| Compound | System | Method | Remark | pre-recoil average Bader net charge of the oxygen atoms bonded to it [e] |
|---|---|---|---|---|
| initially bare amorphous HfO2, then modified (O replaced by 2 F: 2.5 per nm²) | recoil ejection of HfF from the surface, kick along the outward normal to the group HfF as a whole, which has 2 Hf-O and 2 Hf-F bonds to the surface and whose Hf lies 1.83 Å below the highest atom, 1.19 nm² cell at 0 K | DFT-r2SCAN | a learned potential made the glass | -1.27 |